compound, theory, remark, σ[ε(+1/-1)] over sites (q = -1: hydride only) [eV]
interstitial H in amorphous In-Sn-Zn oxide (In:Sn:Zn = 1:1:1), r2SCAN, a learned potential made the glass; not checked against measurements; the RPA puts such levels lower in energy, 0.25